Q: What does r2SCAN+rVV10 give for the reaction Ru(EtCp)2 → C14H17Ru* + H* (by C-H scission; Ru(EtCp)2 = bis(ethylcyclopentadienyl)ruthenium) at a full inhibitor layer of thiophene (bound by thiophene → C4H4S*; 2.5 per nm²) on bare Ru(0001) surface (surface cell area 1.57 nm²)?
A: The Bader charge of the reacting Ru atom at the transition state is 0.16 e, the Bader charge of the reacting C atom at the transition state is -0.27 e and the Bader charge of the reacting H atom at the transition state is -0.01 e.